* 3R-Lu2CCl2: optB86b-vdW exfoliation energy (E_exf) 18.0 meV Å⁻²
* Sc2CBr2 (R-3m): optB86b-vdW exfoliation energy (E_exf) 20.1 meV Å⁻²